Pt2Rh3Ru5 in #156 was studied in DFT-PBEsol, where its formation energy equals 0.01 eV/atom.
In3Ir2 in #164 was studied in DFT (LDA), where its formation energy equals -0.07 eV/atom.
InAl5As6 in C2 was studied in r²SCAN+D4, where its formation energy equals -0.57 eV/atom.
Within rev-vdW-DF2, S8Se3TeW6 in #8 is found to have a formation energy of -0.75 eV/atom.
Within RPA@r²SCAN, Nb2Si in #140 is found to have a formation energy of -0.59 eV/atom.
FeMoV2 in #51 was studied in DFT-PBEsol, where its formation energy equals -0.14 eV/atom.
Within DFT-PBEsol, AlInGaTe3 in C2/m is found to have a formation energy of -0.25 eV/atom.
Within DFT-r2SCAN, BiInO3 in #161 is found to have a formation energy of -1.54 eV/atom.
Within TM, Co3Fe2Ni2 in #12 (remark: doubtful: it includes the strain energy of another functional's geometry) is found to have a formation energy of -0.01 eV/atom.
Within DFT-PBEsol, Al5NiPd4 in #123 is found to have a formation energy of -0.85 eV/atom.
Within DFT-HSE06, Ba2PdGe in R3m (remark: doubtful: it includes the strain energy of another functional's geometry) is found to have a formation energy of -0.70 eV/atom.
3R-CaGe2 in #166 was studied in PET-OMAD-S (machine-learned potential), where its formation energy equals -0.53 eV/atom.
Sr2Au2Ge3 in Cmcm was studied in DFT (LDA) (remark: doubtful: it includes the strain energy of another functional's geometry), where its formation energy equals -0.62 eV/atom.
Within rVV10, ReS6TaW in #8 is found to have a formation energy of -0.93 eV/atom.
Cu4Hf3Si2 in #189 was studied in DFT-PBEsol, where its formation energy equals -0.54 eV/atom.
Pt2Ni3 in Pm was studied in DFT-r2SCAN, where its formation energy equals -0.08 eV/atom.
GaRhTiV in #216 was studied in DFT (LDA) (remark: doubtful: it includes the strain energy of another functional's geometry), where its formation energy equals -0.49 eV/atom.
B2C8N8Zn in #164 was studied in PET-OMAD-S+D3(BJ) (machine-learned potential), where its formation energy equals 0.28 eV/atom.
Ag5Zr in #123 was studied in DFT (LDA) (remark: doubtful: it includes the strain energy of another functional's geometry), where its formation energy equals 0.00 eV/atom.
Within BEEF-vdW, AlAuGa2Y3Zn2 in #38 is found to have a formation energy of -0.57 eV/atom.
Al6Co5IrTa4 in #42 was studied in SOGGA (remark: doubtful: it includes the strain energy of another functional's geometry), where its formation energy equals -0.23 eV/atom.
Al2FePd in #123 was studied in DFT-r2SCAN (remark: doubtful: it includes the strain energy of another functional's geometry), where its formation energy equals -0.58 eV/atom.
Within SG4, Zn6S5Se in C222 is found to have a formation energy of -0.72 eV/atom.
AgGaOS in #24 was studied in revTPSS (remark: doubtful: it includes the strain energy of another functional's geometry), where its formation energy equals -0.76 eV/atom.